First-principles data

When initially bare m-HfO2(-111) at an oxygen replacement density of 6.9 nm⁻², with 2 Cl taking the place of each O (1.31 nm² supercell) is calculated with r2SCAN+rVV10 (remark: a rebuilt layer, which a real surface needn't reach), the avg. Bader partial charge, added Cl on 1 Hf is -0.59 e and the mean Cl-Hf bond length for added chlorine bonded to 1 Hf is 2.324 Å.